Compound; Symmetry; Theory; Rigidity modulus [GPa]; Tensile modulus [GPa]
Cu3O2; Cmmm; r²SCAN+U; 12; 34